First-principles data

reduced-density amorphous InGaZnO4 (ρ = 5.53 g cm⁻³), O atom (bonded to 2 In and 1 Zn; 3.30 Å from the defect) at interstitial H (charge +1; as a hydroxyl; nearest metals Ga at 2.5 Å, In at 2.7 Å, In at 2.7 Å, In at 2.8 Å and Zn at 3.1 Å)
functional: LAK on r²SCAN geometries
remark: such values missed their lab check; a learned potential made the glass
C_Q (e²qQ/h) of ¹⁷O: 5.13 MHz